Simulation summary

crystal, system, method, remark, result
bare Ir(111), "ordered monolayer of the thiol C7H8S (R-SH → RS* + ½ H2, R = benzyl), 4.49 molecules per nm², 2 per cell", BEEF-vdW on rev-vdW-DF2 geometries, not checked against measurements; a thicker slab probably binds a little more strongly, monolayer formation energy per molecule from the uncoated substrate and the vapor (negative values favorable) -1.50 eV
clean MgO(100), "ordered monolayer of the amine C8H19N (R-NH2 → RNH2*, R = octyl), 3.25 molecules per nm², 2 per cell", BEEF-vdW on rev-vdW-DF2 geometries, not checked against measurements, monolayer formation energy per molecule from the uncoated substrate and the vapor (negative values favorable) -0.96 eV
clean NiAl(110), "ordered monolayer of the thiol C12H26S (R-SH → RS* + ½ H2, R = dodecyl), 3.46 molecules per nm², 2 per cell", r2SCAN+rVV10 on rev-vdW-DF2 geometries, not checked against measurements, monolayer formation energy per molecule from the uncoated substrate and the vapor (negative values favorable) -2.23 eV; bare-surface work function Φ0 4.87 eV
bare RuAl(110), "ordered monolayer of the thiol C6H5F9S (R-SH → RS* + ½ H2, R = 1H,1H,2H,2H-perfluorohexyl), 2.28 molecules per nm², 2 per cell", optB88-vdW on rev-vdW-DF2 geometries, not checked against measurements; r2SCAN+rVV10's magnetism here may be an artefact, monolayer formation energy per molecule from the uncoated substrate and the vapor (negative values favorable) -2.68 eV
"bare tetragonal SrTiO3(001), SrO-ended", "ordered monolayer of the alcohol C18H38O (R-OH → RO* + H*, R = octadecyl, H* on a surface anion), 4.95 molecules per nm², 3 per cell", rev-vdW-DF2, not checked against measurements, monolayer formation energy per molecule from the uncoated substrate and the vapor (negative values favorable) -2.68 eV; reaction energy per unit area relative to the uncoated surface and gas-phase molecules (negative = favorable) -13.3 eV/nm²
bare (111)-oriented platinum surface, "ordered monolayer of the phosphonic acid C7H9O3P (R-PO(OH)2 → RPO3H* + ½ H2, R = benzyl), 4.28 molecules per nm², 2 per cell", BEEF-vdW on rev-vdW-DF2 geometries, not checked against measurements, monolayer formation energy per molecule from the uncoated substrate and the vapor (negative values favorable) -0.33 eV; bare-surface work function Φ0 5.92 eV
clean ZrN(100), "ordered monolayer of the phosphonic acid C18H39O3P (R-PO(OH)2 → RPO3H* + ½ H2, R = octadecyl), 3.82 molecules per nm², 2 per cell", optB88-vdW on rev-vdW-DF2 geometries, not checked against measurements, monolayer formation energy per molecule from the uncoated substrate and the vapor (negative values favorable) -6.19 eV
pristine m-ZrO2(001), "ordered monolayer of the carboxylic acid C11H5F17O2 (R-COOH → RCOO* + H*, R = 1H,1H,2H,2H-perfluorodecyl, H* on a surface anion), 2.48 molecules per nm², 2 per cell", BEEF-vdW on rev-vdW-DF2 geometries, not checked against measurements; the surface may rebuild to a lower form; includes a rearrangement of the surface, monolayer formation energy per molecule from the uncoated substrate and the vapor (negative values favorable) -2.72 eV
bare β-Ga2O3(010), "ordered monolayer of the carboxylic acid C9H18O2 (R-COOH → RCOO* + H*, R = octyl, H* on a surface anion), 2.91 molecules per nm², 2 per cell", r2SCAN+rVV10 on rev-vdW-DF2 geometries, "not checked against measurements; the uncoated surface has a lower, rebuilt form", monolayer formation energy per molecule from the uncoated substrate and the vapor (negative values favorable) -3.43 eV
"Si(111), with one OH on each top Si atom", "ordered monolayer of the aminosilane C22H49NSi (O-H* + R-SiMe2(NMe2) → O-SiMe2R* + HNMe2, R = octadecyl), 2.23 molecules per nm², 2 per cell", optB88-vdW on rev-vdW-DF2 geometries, not checked against measurements, monolayer formation energy per molecule from the uncoated substrate and the vapor (negative values favorable) -2.74 eV
bare Nb(110), "ordered monolayer of the carboxylic acid C9H18O2 (R-COOH → RCOO* + ½ H2, R = octyl), 5.21 molecules per nm², 2 per cell", optB88-vdW on rev-vdW-DF2 geometries, "not checked against measurements; a carboxylate has bent over, and binds through its carbon too", monolayer formation energy per molecule from the uncoated substrate and the vapor (negative values favorable) -3.87 eV
uncovered (110) surface of GeO2 with the rutile structure, "ordered monolayer of the amine C12H27N (R-NH2 → RNH2*, R = dodecyl), 4.2 molecules per nm², 3 per cell", r2SCAN+rVV10 on rev-vdW-DF2 geometries, not checked against measurements; sensitive to the slab's thickness; not every molecule is bonded to the surface, monolayer formation energy per molecule from the uncoated substrate and the vapor (negative values favorable) -2.44 eV